| Formula | Space group | Method | E<sub>f</sub> [eV per atom] | measured |
|---|---|---|---|---|
| lawsonite (CaAl<sub>2</sub>Si<sub>2</sub>O<sub>7</sub>(OH)<sub>2</sub>·H<sub>2</sub>O) | Cmcm | RPBE | -2.17 | formation enthalpy -4859 kJ/mol for CaAl2Si2O7(OH)2(H2O), or -2.6505 eV/atom (lawsonite, 298 K) |
| InI | Cmcm | LAK | -0.66 | formation enthalpy -116.3 kJ/mol (298 K) |
| columbite calcium metaniobate | - | rev-vdW-DF2 | -3.04 | formation enthalpy -2675.2 kJ/mol (298 K) |
| double perovskite Ba<sub>2</sub>YbTaO<sub>6</sub> | - | r2SCAN meta-GGA | -3.38 | - |